Computed values

Compound, Symmetry, Case, Theory, Remark, Result
amorphous HfO2 on monolayer WS2, -, O atom (bonded to 3 Hf at 2.02 to 2.13 Å; 1.8 Å from the defect's centre; 3.3 Å into the amorphous HfO2 from the interface) at an O vacancy (charge +2; 4.2 Å into the amorphous HfO2 from the interface) in a stack, HSE06 on HSE06+D3(BJ) geometries, one small model of the interface, intrinsic-atomic-orbital (IAO) charge of O (ground state) -0.76 e
Al diffusion along the coherent interface of Cu(111) with two sheets of h-BN, -, "matched at 1:1 surface cells, rotated by 0°, BN strained by 0.7% and 0.7%", r2SCAN+rVV10, the same calculation in r2SCAN missed its lab check; an idealized interface, energy of the substitutional Al above the most stable state of Al there 0.00 eV; energy of the pair of substitutional Al and a vacancy on Cu sites above the most stable state of Al there 1.01 eV; energy of the Al interstitial or interstitialcy above the most stable state of Al there 1.23 eV
molybdenum, Im-3m, "brittle cleavage along a (100) sheet of Y solutes occupying Mo lattice sites, Y in the uncleaved crystal, Y areal density 2.52 nm⁻², i.e. 1 per 4 primitive 2D cells, uncharged cell, interlayer spacing 1.58 Å at the cut", r2SCAN, r2SCAN probably overstates the clean faces' magnetism, Bader charge of Y 1.21 e; shortest Y-Mo distance 2.806 Å; expansion normal to the sheet 0.13 Å
"polar orthorhombic (Pca21) Hf0.5Zr0.5O2 with Sr on 3.12% of the cation sites, compensating vacancies on 1.56% of the O sites and uncompensated vacancies on 1.56% of the O sites", -, "stress-free, one quasi-random Zr16Hf15SrO62 cell, uniform polarization reversal through the tetragonal structure", HSE06 on r2SCAN+rVV10 geometries, -, calculated band gap (at the transition state) 2.2 eV
clean Si(001)-2×1, -, "gain peak (mostly the Si-H stretch of SiH2 bonded to Cl and Ge; the higher in wavenumber of 2 such) in the infrared difference spectrum (after less before, reacting groups only, field normal to the surface, 20 cm-1 line width) of the step SiH3Cl(g) → SiH2Cl* + H* (at the two atoms of one dimer (bare Si and bare Ge)), 2.4 nm² cell", r2SCAN+rVV10, not checked against measurements; the product may have lower forms, "infrared intensity gained (per cell, as that of one line of the same height) 24 km/mol"
magnesium monoxide, -, "Na–Ti defect pair (Na_Mg–Ti_Mg), charge 0, spin 1/2, about Cs symmetry, nucleus: O with 5 Mg at 2.11 to 2.13 Å and 1 Ti at 2.12 Å, 2.12 Å from the atom with the most spin", r2SCAN on HSE06 geometries, -, quadrupole coupling eQVzz/h of ¹⁷O -0.68 MHz; net spin on the atom (in its Voronoi cell) 0.025 electrons
unmodified NiAl (110) surface, -, "ordered monolayer of the thiol C11H22S (R-SH → RS* + ½ H2, R = undec-10-enyl), 2-molecule cell, 3.46 molecules/nm²", optB88-vdW on rev-vdW-DF2 geometries, this kind of calculation missed its lab check; such changes were mostly too negative; noisy by about 0.05 eV, change in work function on coating -0.73 eV
3C-SiC, F-43m, "Al on Si's site next to Al on Si's site, 3C polytype, charge -1, spin 1/2, about C2v symmetry, nucleus: C with 4 Si at 1.88 to 1.90 Å, 6.17 Å from the atom with the most spin, mean of 2 alike", r2SCAN on HSE06 geometries, in a test radical the isotropic part was over 25% off the all-electron value, isotropic ¹³C hyperfine coupling a 5.98 MHz; axial ¹³C hyperfine coupling b (A∥ = a + 2b) 2.89 MHz
antiferrodistortive strontium titanium oxide, -, "Na–Sc defect pair (Na_Sr–Sc_Ti), charge -1, spin 1/2, about C1 symmetry, nucleus: Sc with 6 O at 2.03 to 2.09 Å, part of the defect, 4.32 Å from the atom with the most spin", HSE06, transition-metal guests' couplings missed their lab check; this charge is never the stable one; some of the distortion may be the host's own, principal ⁴⁵Sc hyperfine value (smallest in size) 0.94 MHz; principal ⁴⁵Sc hyperfine value (middle in size) 0.97 MHz; principal ⁴⁵Sc hyperfine value (largest in size) 4.88 MHz; core-polarization part of the isotropic ⁴⁵Sc hyperfine coupling 0.11 MHz
adsorbate-free rutile-type SnO2(110), -, "ordered monolayer of the thiol C7H8S (R-SH → RS* + H*, R = benzyl, H* on a surface anion), 2-molecule cell, 4.66 molecules/nm²", rev-vdW-DF2, this kind of calculation missed its lab check; sensitive to the slab's thickness; such tilts were far too large, mean tilt of the tails from the surface normal 13 degrees
Si3N4/Si(001) interface, -, N atom (bonded to 1 H at 1.03 Å and 3 Si at 1.84 to 1.89 Å; 3.4 Å from the defect's centre; 1.4 Å into the amorphous Si3N4 from the interface) at interstitial H (charge +1; 0.4 Å into the amorphous Si3N4 from the interface) in a stack, PBEsol ΔSCF on HSE06 geometries, atoms' shifts narrowly missed their lab check; one small model of the interface; a bond of the stack has broken, core-level N 1s binding-energy shift (relative to the same atom without the defect) 2.06 eV; initial-state part of the N 1s shift (relative to the same atom without the defect) 1.89 eV; final-state (screening) part of the N 1s shift (relative to the same atom without the defect) 0.17 eV
gas-phase abstraction Ir(EtCp)(CO)2 + O → Ir(cyclo[C(CHCH3)CHCHCHCH])(CO)2 + OH, -, -, ωB97X-D3(BJ), -, C-H distance (reacting bond in the first reactant) 1.10 Å; C-H Mayer bond order (reacting bond in the first reactant) 0.94; Hirshfeld charge on the Ir in the first reactant 0.04 e; Hirshfeld charge on the C at the reaction site in the first reactant -0.07 e
"monoclinic Hf0.5Zr0.5O2, space group P21/c, doped with beryllium (3.12% of cation sites) and containing 1.56% compensating oxygen vacancies", -, "in-plane lattice fixed to the polar phase's (111) plane at 0% biaxial strain, most stable orientation of this phase, one Zr16Hf15BeO63 special quasirandom structure", r2SCAN+rVV10, not checked against measurements; the monoclinic phase is strongly distorted, energy relative to the polar Pca21 film 37.5 meV per formula unit
"aqueous conversion of [Ga(C3H4N2)3(H2O)3]³⁺ (octahedral, singlet, ligand bound by 3 ring N, protonated at ring N ×3) to [Ga(C3H4N2)3(H2O)2]³⁺ (trigonal bipyramidal, singlet, ligand bound by 3 ring N, protonated at ring N ×3)", -, "balanced by liquid water; ligand, in any protonation state: imidazole", LC-ωPBE-D3(BJ)/SMD//B3LYP-D4 with no outer waters, not checked against measurements, standard Gibbs energy change at 25 °C 8.0 kJ/mol
p(2×2) asymmetric-dimer reconstruction of clean Ge(100), -, "C atom (in CH3O; bonded to 3 H and O) of the adsorbed product of the step MeOH → OMe* + H* (MeOH dissociates at a bond to H), adsorbed at a surface density of 0.78 × 10¹⁴ per cm²", r2SCAN ΔSCF on r2SCAN+rVV10 geometries, the product may have lower forms, "core-level C 1s binding energy (from the vacuum level of the adsorbate-free surface, calibrated to one measured line) 290.62 eV"
amorphous InGaZnO_x (In/Ga/Zn molar ratio 4/1/1), -, "O atom (bonded to 2 In and 1 Ga; 2.50 Å from the defect) at an O vacancy with one H 4.1 Å away (charge -1; as H on metal; the missing O was bonded to 3 In and 1 Ga; the metals nearest to the vacant site are In at 1.6 Å, In at 1.7 Å, In at 2.5 Å, In at 3.3 Å and In at 3.4 Å)", LAK on r2SCAN geometries, "such values missed their lab check; a learned potential made the glass; it may ionize in a larger cell; metals trap two of the electrons, and in HSE06 such forms are almost never as stable as charge +1", quadrupole coupling C_Q of ¹⁷O 5.65 MHz
OH-terminated α-Al2O3(0001) with a bridging-OH coverage of 15.3 per nm², -, "reaction O-H* + O-TaCl4* → (O)2TaCl3* + HCl (later ligand exchange; following O-H* + TaCl5 → O-TaCl4* + HCl; the grafted Ta is bonded to one O and two OH of the surface), surface cell area 1.37 nm²", transition-state theory on rev-vdW-DF2//r2SCAN+rVV10, r2SCAN+rVV10 missed its lab check on barriers; a higher saddle may lie on the way; the products lie above the transition state, log10 of the rate constant of crossing the barrier in s⁻¹ (100 °C) 6.6; log10 of the rate constant of crossing the barrier in s⁻¹ (200 °C) 8.0; log10 of the rate constant of crossing the barrier in s⁻¹ (300 °C) 8.8; log10 of the rate constant of crossing the barrier in s⁻¹ (400 °C) 9.4
cristobalite-like germanium(IV) selenide, I-42d, interstitial B atom, r2SCAN+rVV10 with HSE06 band edges, a lower state may be missing, transition level above valence band (-1/-3) 2.00 eV; transition level below conduction band (-1/-3) 0.37 eV
a Ga vacancy near the interface of SiO2 on the polar faces of Al0.25Ga0.75N, -, "1.2 Å into the Al0.25Ga0.75N from interface 2, the N face, (000-1), of Al0.25Ga0.75N against SiO2, at a site bonded to 4 N", HSE06, one site in one model; the defect moves or rebonds away from this site; includes a wider rearrangement of the stack; not converged with the cell's size; this method missed its lab check, effective correlation energy U (charge +3) 0.78 eV; effective correlation energy U (charge +2) 0.83 eV; effective correlation energy U (charge 0) 0.01 eV; effective correlation energy U (charge -1) -0.15 eV
amorphous indium gallium oxide with an atomic In:Ga ratio of 1:2, -, "O atom (bonded to 1 In and 2 Ga at 1.88 to 2.06 Å), defect-free, melt-quenched sample 8", r2SCAN, such values missed their lab check; a learned potential made the glass, quadrupole coupling C_Q of ¹⁷O 5.73 MHz; field-gradient asymmetry η 0.42
SiH3Cl adsorbed on Si-terminated IrSi(011) (axes b < a < c) precovered with 4.4 PF3 per nm², -, 1.57 nm² cell, rev-vdW-DF2, this method missed its lab check on clean surfaces; an adsorbed state may be short-lived, change in adsorption energy from the clean surface (positive if weaker) 0.12 eV
"vacancy on an O site with N incorporated, near the interface of SiO2 on Si(001) (structure model 3)", -, "0.4 Å deep in a-SiO2, measured from interface 1", HSE06, one site in one model; the defect moves or rebonds away from this site; its rebonding leaves an atom further out short of a bond; not checked against measurements, binding energy (positive if bound) relative to a free N atom (charge 0 before and after) 6.22 eV; binding energy (positive if bound) relative to a free N atom (Fermi level at the CBM of Si) 6.22 eV
bare Pt(111), -, "ordered monolayer of the alkyne C6H10 (R-C≡CH → RCC* + ½ H2, R = butyl), 3.75 molecules per nm², 1 per cell", r2SCAN+rVV10 on rev-vdW-DF2 geometries, this kind of calculation missed its lab check; such changes were mostly too negative, change in work function on coating -2.36 eV
single Ag adatom at a close-packed step of Nb(110), -, -, transition-state theory on RPBE with PBEsol's prefactor, the same calculation in r2SCAN+rVV10 missed its lab check on barriers; the slab's magnetism may be an artefact, rate per path of hopping on the terrace (25 °C) 2.3e+08 s⁻¹; rate per path of hopping on the terrace (100 °C) 1.3e+09 s⁻¹; rate per path of hopping on the terrace (250 °C) 8.7e+09 s⁻¹; rate per path of hopping on the terrace (400 °C) 2.5e+10 s⁻¹
bare Cu(111), -, "N atom (bonded to H and 2 C, and to Cu of the surface) of intact adsorbed HNEt2, coverage 1.14 per nm²", r2SCAN on r2SCAN+rVV10 geometries, -, "Bader charge of N (ground state) -1.13 e; Bader charge of N (with the core hole, counting its charge) -1.19 e; adsorbate's gain of Bader electrons with the core hole (which overstates the charge transfer) 0.41"
reaction of the F⁻ ion with SiH(SiH3)2-H (a cluster model of Si) in water that breaks the Si-H bond, -, "no additional explicit waters, 1 M etchant, associative pathway", PBE0-D3(BJ)/SMD//B3LYP-D4, "this method missed its lab check; no saddle was found, so a constrained structure stands in for it; with so few waters the separated reactants lie too high, so the etchant seems too reactive", "Gibbs energy of the first transition state relative to the separated reactants (Si-F forms, 25 °C) 7.6 kJ/mol"
hydrogenated amorphous silicon carbide (SiC:H) with 42% H (modelled as Si40C44H60), -, "reaction Si-CH3 + CH3OH → Si-OCH3 + CH4 of one molecule with one Si-CH3 bond, at one 1.86 Å bond picked as typical, with the attacked Si bonded to 4 C, and the leaving C to 3 H and 1 Si at angles of 107°, 113° and 114° to the bond", r2SCAN+rVV10, the glass is a bond-switching model, "zero-point correction to the energy of the molecule beside the bond before it reacts (relative to the free gas and the empty glass) 0.09 eV; zero-point correction to the transition-state energy (relative to the free gas and the empty glass) -0.01 eV; zero-point correction to the reaction energy (from the free gas and the empty glass, with the by-product removed to the gas) 0.00 eV"
rhombohedral lanthanum aluminum oxide, R-3c, "Co-on-Al substitution, minimum-energy configuration at every charge state", HSE06, "rough, as the host's stress is far from linear; not checked against measurements", lowest principal value of the elastic dipole (positive if it expands the crystal) (charge 0) -0.7 eV; middle principal value of the elastic dipole (positive if it expands the crystal) (charge 0) 0.0 eV; highest principal value of the elastic dipole (positive if it expands the crystal) (charge 0) 0.0 eV
anatase titanium(IV) oxide, I4_1/amd, "N-on-O substitution, net spin moment: 1 μB for charge +2, 0 μB for charge +1, metastable defect configuration for charge +1", DD-r2SCAN, one charge is never the lowest (negative U); it has rearranged away from the named sites; a lower electronic state was found; such values missed their lab check, vertical photoionization energy (electron release from charge +1) 2.32 eV
isolated In adatom on Os(0001), -, -, RPBE, the same calculation in r2SCAN+rVV10 missed its lab check on metal adatoms, adsorption energy from the free atom (negative if bound) -2.700 eV
regular Ga atom (as a self-trapping site) near the interface of amorphous Al2O3 on amorphous InGa3Zn2O8, -, "z = 1.1 Å into a-InGa3Zn2O8 (z = 0 at interface 1), bonding neighbors: 4 O", HISS, one site in one model; shallow levels aren't counted, stable charge across the gap of amorphous InGa3Zn2O8 0.00 e
otherwise Cl-terminated Ge(001)-(2×1), -, "reaction Cl* + H* → HCl(g) (recombinative desorption) at the two atoms of one dimer (Ge-Cl and Sn-H), surface cell area 2.56 nm²", r2SCAN+rVV10, this method missed its lab check on barriers, "activation barrier 1.38 eV; reverse barrier (from the adsorbed products) 0.57 eV; overall barrier (largest rise from any state to a later one, desorption included) 1.53 eV"